Computed values

We ran MACE-MPA-0 (machine-learned potential) on Ge7Si2C3 (space group Cm) and found that its cell volume per atom is 16.3 Å³/atom.
When barium magnesium silver silicide (BaMg2AgSi) (space group I4mm) is calculated with PBEsol, the cell volume per atom is 24.4 Å³/atom.
When Na2CrO4 (space group R-3) (+1% biaxial strain in the (0001) plane) is calculated with r2SCAN, the out-of-plane strain normal to (0001) is -0.475 %.
We ran PBEsol+DMFT on niobium bismuth sulfide (Nb2BiS6) (space group C2/m) and found that its highest long-lived on-site d-electron moment in the paramagnetic (PM) phase is 0.052 μB, its instantaneous d-shell moment (maximum over sites) is 1.652 μB and its quasiparticle mass renormalisation is 1.077.
We ran r2SCAN on the V-Mn-Fe compound V5MnFe4 (space group P4/mmm) (+1.5% equibiaxial strain in (001)) (remark: doubtful) and found that its net magnetization is 0.33 μB/atom.
When C4H9NO2Se (space group P-1) (external pressure of 6 GPa) is calculated with LDA, the effective mass of electrons is 4.36 mₑ.
We ran HSE06 on HfTa2VO8 (space group C222) and found that its maximum site-projected spin moment is 2.572 μB.
When InAl4AsPSb3 (space group Cm) is calculated with MACE-MPA-0 (machine-learned potential), the E_f is -0.25 eV/atom.